Calculated properties

Formula & Space group & System & Theory & Remark & Result \\
\hline
CdZn2Te3 & C2221 & - & PET-OMat-S (machine-learned potential) & - & bulk modulus K 40 GPa \\
Fe6Pb5Sn & Imm2 & - & SevenNet-l3i5 (machine-learned potential) & - & bulk modulus K 86 GPa \\
ordered Zn0.25Mg0.75Se0.25Te0.25S0.5 & Pmm2 & - & GGA-PBEsol & doubtful & harmonic average of the effective mass of holes over crystal directions 0.642 m_0 \\
AsGa3N3Sb & P3m1 & - & GGA-PBEsol & - & electronic DOS in a window of about ±0.2 eV centered on the Fermi energy 0.234 states/eV per atom; c11 137.7 GPa; c12 86.22 GPa; c13 24.23 GPa; c33 45.35 GPa; c44 -3.15 GPa \\
Al3Li2NiY3 & P-62m & - & optB86b-vdW & doubtful: it includes the strain energy of another functional's geometry & E_form -0.33 eV per atom \\
HgSe4SiTl2 & I-42m & +1.5% biaxial strain in the (100) plane & r2SCAN meta-GGA & - & strain-induced change in total energy 2.224 meV atom⁻¹; average of the two in-plane principal stresses (tension taken as positive) 0.847 GPa \\
ordered AlP0.5As0.25Sb0.25 & Pmm2 & - & PET-MAD-S 1.6+D3(BJ) (machine-learned potential) & - & bulk modulus K 69 GPa \\
Al2HfN2 & R-3m & - & rVV10 & - & c33 298.7 GPa; c44 85.46 GPa; Hill-averaged Poisson ratio 0.231 \\